| crystal | method | interfacial distance [Å] |
|---|---|---|
| film of RuAl (110) on HfO₂ (100) (polar orthorhombic hafnia type) | r2SCAN+rVV10 | 1.61 |